## yttrium scandate (R3c)
PET-OMAD-S (machine-learned potential) results
c44: 75.00 GPa
Poisson's ratio ν_H in the Hill approximation: 0.291
longitudinal sound speed in the polycrystalline material: 7.196 km s⁻¹
polycrystalline shear wave velocity: 3.905 km s⁻¹
θ_D from the mean sound velocity: 557.1 K

## Nb-W-Mo compound NbW2Mo9 (Immm), (010)-plane biaxial strain: -0.75%
r²SCAN results
average volume per atom: 16 Å^3/atom

## Hf-Zr-Zn compound HfZr4Zn (P4/mmm)
PET-MAD-S 1.6 (machine-learned potential) results
incompressibility: 83 GPa

## Ca2Zn2SiGa (P-6m2)
PET-OMAD-S (machine-learned potential) results
formation enthalpy: -0.4 eV/atom